crystal; symmetry; system; theory; remark; result
one Ru interstitial in phosphorus-doped silica glass with one P per eight Si; -; charge 0 e, most stable site in each amorphous cell, cell-averaged; HSE06 on r²SCAN geometries; "not checked against measurements; the glass is a bond-switching model"; E_sol vs. isolated Ru atom -1.47 eV
dimolybdenum nitride; I4_1/amd; substitutional Mn on the N site (Mn_N), chemical-potential range limited by precipitation of the pure elements or by vacancies forming spontaneously, without other compounds as competing phases; PBEsol on r²SCAN geometries; "not checked against measurements; the host's order may not be its lowest; the perfect host can distort, which makes this less sure"; "defect formation energy of dissolved Mn, Mo-rich chemical potentials, bulk Mn reference 4.10 eV; defect formation energy of dissolved Mn, N-rich chemical potentials, bulk Mn reference 4.70 eV"